DFT-r2SCAN run on Al2Mg4Y in Cmmm finished: principal EFG component Vzz at the Y site = 3.60 ×10²¹ V/m², Y quadrupolar asymmetry parameter ηQ = 0.04, principal EFG component Vzz at the Al site = -0.26 ×10²¹ V/m², Al quadrupolar asymmetry parameter ηQ = 0.37, absolute value of eQV_zz/h at the aluminum nucleus = 0.917 MHz, highest Al NQR frequency = 0.268 MHz
DFT-r2SCAN run on V6SiP in Pm-3 finished: principal EFG component Vzz at the V site = -2.12 ×10²¹ V/m², V quadrupolar asymmetry parameter ηQ = 0.53, absolute value of eQV_zz/h at the vanadium nucleus = 2.67 MHz, highest V NQR frequency = 0.555 MHz, principal EFG component Vzz at the Si site = 0.00 ×10²¹ V/m², principal EFG component Vzz at the P site = 0.00 ×10²¹ V/m²
DFT-r2SCAN run on CsSF5 in P21/m finished: principal EFG component Vzz at the Cs site = -2.89 ×10²¹ V/m², Cs quadrupolar asymmetry parameter ηQ = 0.88, absolute value of eQV_zz/h at the cesium nucleus = 0.240 MHz, highest Cs NQR frequency = 0.047 MHz, principal EFG component Vzz at the S site = -13.8 ×10²¹ V/m², S quadrupolar asymmetry parameter ηQ = 0.01
DFT-r2SCAN run on Sn6In2Ca in C2/m finished: principal EFG component Vzz at the Ca site = 0.72 ×10²¹ V/m², Ca quadrupolar asymmetry parameter ηQ = 0.09, absolute value of eQV_zz/h at the calcium nucleus = 0.710 MHz, highest Ca NQR frequency = 0.152 MHz, principal EFG component Vzz at the In site = -4.95 ×10²¹ V/m², In quadrupolar asymmetry parameter ηQ = 0.97